Task: estimate the PET-OMat-S (machine-learned potential) result for Co₂Ru₃ (I4/mmm) (uniaxially strained by -1.2% along [001]).
Answer: strain energy per atom 1.477 meV/atom and uniaxial stress σ (positive in tension) -3.190 GPa

Q: What does PET-OMat-S (machine-learned potential) give for inverse Heusler GaFeTi₂ (uniaxially strained by +2.4% along [111])?
A: The strain energy per atom is 3.789 meV/atom and the uniaxial stress σ (positive in tension) is 3.476 GPa.